hexagonal WTaS4 (tungsten tantalum sulfide) [P-6m2, no. 187] by DFT (LDA) -> enthalpy of formation -1.11 eV per atom
orthorhombic ordered In0.5Ga0.5As0.5Sb0.5 [Pmm2, no. 25], -3% (001) biaxial strain by DFT-PBEsol -> lowest optical phonon frequency at Γ (imaginary shown as negative) 39.08 cm⁻¹